{"formula": "Ruddlesden-Popper Ba2SnO4", "sg": "I4/mmm", "case": "Y substituting for Ba, 1 in 10", "xc": "rev-vdW-DF2", "remark": "doubtful: it includes the strain energy of another functional's geometry", "energy of substitution [eV]": 0.12}